Relaxed structures from a DFT study of cleavage through a sheet of Sn on Cu sites in the (111) plane of Cu (Fm-3m); 2.01 Sn per nm² or 1 per 9 primitive cells of the plane, neutral cell, cut between atomic planes 2.06 Å apart

They can include metastable forms, forms that only their symmetry keeps from distorting, and reference structures, such as a clean host or a free molecule. Many lattices were held, and may come from another functional. Learned potentials proposed many of the starting structures, and made any amorphous part.

A slab (62 Cu and 1 Sn atoms), relaxed in r2SCAN with the first 9 atoms held:
63
Lattice="7.5801 0 0 3.7901 6.5646 0 0 0 24.9" pbc="T T F"
Cu 1.264 0.729 12.439
Cu 3.791 0.729 12.439
Cu 6.318 0.729 12.439
Cu 2.528 2.917 12.439
Cu 5.054 2.917 12.439
Cu 7.581 2.917 12.439
Cu 3.791 5.106 12.439
Cu 6.318 5.106 12.439
Cu 8.844 5.106 12.439
Cu 1.264 0.729 6.292
Cu 3.791 0.729 6.289
Cu 6.317 0.729 6.289
Cu 2.527 2.918 6.289
Cu 5.054 2.917 6.289
Cu 7.581 2.918 6.289
Cu 3.79 5.106 6.289
Cu 6.318 5.106 6.289
Cu 8.844 5.106 6.29
Cu 2.527 1.459 8.332
Cu 5.054 1.458 8.332
Cu 7.581 1.459 8.332
Cu 3.79 3.647 8.332
Cu 6.318 3.647 8.332
Cu 8.844 3.646 8.336
Cu 5.054 5.835 8.332
Cu 7.581 5.835 8.336
Cu 10.108 5.835 8.336
Cu 0.002 0.001 10.383
Cu 2.526 0.001 10.383
Cu 5.054 0.001 10.387
Cu 1.264 2.187 10.383
Cu 3.791 2.188 10.38
Cu 6.317 2.188 10.38
Cu 2.529 4.376 10.387
Cu 5.054 4.376 10.38
Cu 7.58 4.376 10.387
Cu 2.528 1.459 14.502
Cu 5.054 1.458 14.505
Cu 7.581 1.459 14.502
Cu 3.791 3.647 14.505
Cu 6.318 3.647 14.505
Cu 8.844 3.646 14.501
Cu 5.054 5.835 14.502
Cu 7.58 5.836 14.501
Cu 10.109 5.836 14.501
Cu 3.788 2.186 16.552
Cu 6.321 2.186 16.552
Cu 8.844 2.194 16.551
Cu 5.054 4.38 16.552
Cu 7.595 4.384 16.554
Cu 10.094 4.384 16.554
Cu 8.844 6.549 16.554
Cu 6.323 6.562 16.551
Cu 11.366 6.562 16.551
Cu 1.264 0.729 18.572
Cu 3.775 0.757 18.596
Cu 6.334 0.757 18.596
Cu 2.544 2.89 18.596
Cu 5.054 2.917 18.576
Cu 7.565 2.89 18.596
Cu 3.823 5.106 18.596
Cu 6.286 5.106 18.596
Sn 8.844 5.106 19.219

A periodic cell of the crystal with a sheet of the guest (62 Cu and 1 Sn atoms), relaxed in r2SCAN with its height free:
63
Lattice="7.5801 0 0 3.7901 6.5646 0 -1.2634 0.7294 14.5628" pbc="T T T"
Cu 1.266 0.728 1.07
Cu 3.786 0.728 1.07
Cu 6.316 0.738 1.058
Cu 2.526 2.878 1.127
Cu 5.06 2.914 1.056
Cu 7.573 2.914 1.058
Cu 3.824 5.126 1.127
Cu 6.316 5.11 1.07
Cu 8.808 5.126 1.128
Cu 5.052 1.46 3.135
Cu 7.579 1.46 3.137
Cu 6.315 3.648 3.135
Cu 2.525 1.452 3.158
Cu 3.794 3.645 3.153
Cu 8.839 3.645 3.154
Cu 5.059 5.84 3.158
Cu 7.572 5.84 3.159
Cu 10.106 5.84 3.154
Cu 1.262 2.187 5.213
Cu 3.791 2.187 5.211
Cu 6.317 2.188 5.202
Cu 2.527 4.376 5.213
Cu 5.055 4.376 5.211
Cu 7.578 4.376 5.211
Cu 3.791 6.567 5.213
Cu 6.315 6.565 5.22
Cu 8.843 6.567 5.211
Cu 1.263 0.729 7.28
Cu 3.789 0.73 7.272
Cu 6.318 0.731 7.269
Cu 2.527 2.915 7.271
Cu 5.055 2.917 7.263
Cu 7.579 2.916 7.269
Cu 3.792 5.107 7.271
Cu 6.316 5.106 7.272
Cu 8.843 5.106 7.269
Cu 0.001 1.458 9.345
Cu 2.528 1.458 9.347
Cu 5.055 1.466 9.324
Cu 1.264 3.642 9.328
Cu 3.798 3.642 9.324
Cu 6.311 3.642 9.324
Cu 2.532 5.837 9.328
Cu 5.055 5.835 9.347
Cu 7.577 5.837 9.329
Cu 1.264 2.18 11.425
Cu 3.794 2.19 11.412
Cu 6.314 2.19 11.412
Cu 2.562 4.356 11.354
Cu 5.054 4.372 11.412
Cu 7.546 4.356 11.356
Cu 3.797 6.568 11.425
Cu 6.31 6.568 11.426
Cu 8.844 6.604 11.356
Cu 1.263 0.73 13.535
Cu 3.76 0.781 13.523
Cu 6.346 0.781 13.523
Cu 2.557 2.866 13.522
Cu 5.054 2.917 13.51
Cu 7.551 2.866 13.523
Cu 3.849 5.106 13.522
Cu 6.258 5.106 13.523
Sn 8.844 5.106 13.523
